First-principles data

[r2SCAN+rVV10 on rescaled rev-vdW-DF2 geometries] subsurface interstitial O under the Si-terminated C49-TiSi2(021) surface, axes a < c < b, the most weakly bound atom of an adsorbed layer of 4.9 O atoms/nm² (4 per cell), with the others left on the surface, most stable site 2.37 to 4.73 Å deep (remark: the same calculation in rev-vdW-DF2 missed its lab check on pure metals; the real surface would probably be partly covered by its own adatoms): energy referenced to oxygen adsorbed on the surface = 3.35 eV
[BEEF-vdW on rescaled rev-vdW-DF2 geometries] Ru(10-11) with subsurface interstitial O, O coverage 4.5 atoms/nm² (3 per cell), most weakly bound atom at its most stable subsurface site within 2.15 Å of the surface, the rest staying adsorbed (remark: the same calculation in rev-vdW-DF2 missed its lab check on pure metals): energy referenced to oxygen adsorbed on the surface = 2.66 eV
[BEEF-vdW on rescaled rev-vdW-DF2 geometries] interstitially dissolved O in the subsurface region of TiSi(210) terminated by Si and Ti, axes b < c < a, the most weakly bound atom of an adsorbed layer of 10.3 O atoms/nm² (10 per cell), with the others left on the surface, most stable site 2.15 to 4.3 Å deep (remark: the same calculation in rev-vdW-DF2 missed its lab check on pure metals): energy referenced to oxygen adsorbed on the surface = 2.06 eV
[rev-vdW-DF2] interstitial oxygen beneath the stepped Ir(211) surface, O coverage 15.1 atoms/nm² (11 per cell), most weakly bound atom at its most stable subsurface site within 2.15 Å of the surface, the rest staying adsorbed (remark: this method missed its lab check on pure metals): energy referenced to oxygen adsorbed on the surface = 0.01 eV
[RPBE on rescaled rev-vdW-DF2 geometries] subsurface oxygen occupying an interstitial position in Al-terminated theta-CuAl2(001), weakest-bound of 4 O_ads per cell (5.5 nm⁻²) taken to its lowest-energy site with depth between 2.15 and 5 Å, the rest remaining O_ads (remark: the same calculation in rev-vdW-DF2 missed its lab check on pure metals): energy referenced to oxygen adsorbed on the surface = 1.20 eV